Q: What does DFT (PBEsol) give for Ti<sub>Mo</sub> (site 1 of 2) in alpha-NiMoO<sub>4</sub> (1/4 substitution)?
A: The total spin moment m<sub>s</sub> of the cell is 6 Bohr magnetons and the maximum local spin moment is 1.485 Bohr magnetons.

Q: What does DFT (PBEsol) give for Mn substituting for P in AgCu2PS4 (Pmn21) (1 in 4)?
A: The energy of substitution is -0.17 eV.

Q: What does r2SCAN+D3(BJ) give for the (11-20) surface plane of ordered In<sub>0.25</sub>Al<sub>0.75</sub>P<sub>0.75</sub>Sb<sub>0.25</sub> (R3m, no. 160) (8.1 Å thick film) (remark: doubtful: it includes the strain energy of another functional's geometry)?
A: The surface energy γ is 0.85 J m-2.

Task: estimate the DFT (r2SCAN) result for the (110) surface plane of Ta<sub>2</sub>MoPd (P4/mmm, no. 123) (6.9 Å thick film) (remark: doubtful).
Answer: DOS within ~0.2 eV of E<sub>F</sub> 0.656 states/eV per atom

Q: What does hybrid DFT (HSE06) give for Hf4FeZn (P4/mmm)?
A: The computed energy gap is 0.00 eV.

Task: estimate the HSEsol result for the (110) surface plane of Sc<sub>3</sub>Pd<sub>2</sub>Zn (P4/mmm, no. 123) (4.7 Å thick film).
Answer: WF 3.50 eV

Q: What does hybrid DFT (HSE06) give for Ba<sub>2</sub>PbNb<sub>2</sub>O<sub>8</sub> (R-3m, no. 166)?
A: The formation enthalpy is -2.68 eV per atom.

Q: What does DFT (LDA) give for NaCl-type MgSe?
A: The computed largest gap near E<sub>F</sub> is 1.652 eV and the computed occupied-unoccupied gap is 1.652 eV.
Measurements on MgSe (zinc blende, F-43m) find a band gap of 4.05 eV (300 K).

Q: What does DFT (r2SCAN) give for Ti<sub>3</sub>WCo<sub>2</sub> (P4/mmm, no. 123)?
A: The volume per atom is 13.9 Å³/atom.

Task: estimate the DFT (r2SCAN) result for Hg substituting for In in Ag2In2SeTe3 (C2) (1 in 8).
Answer: a-axis lattice constant 14.15 Å, lattice parameter b 6.399 Å, lattice parameter c 6.365 Å, ⟨d<sub>NN</sub>⟩ (dopant site, 4-fold coordination) 2.793 Å and volumetric strain based on volume per atom -0.408 %

Q: What does vdW-DF-cx give for Bi<sub>Ge</sub> (next to 1 Ge, 2 Ir and 1 Rh) in Ca<sub>2</sub>IrRhGe<sub>4</sub> (Amm2, no. 38) (1/16 substitution)?
A: The DOS within ~0.4 eV of E<sub>F</sub> is 0.434 states/eV per atom.

Q: What does DFT (r2SCAN) give for F<sub>O</sub> (site 1 of 3) in CaHfGeO<sub>5</sub> (C2/c, no. 15) (1/20 substitution)?
A: The energy of substitution is 1.19 eV.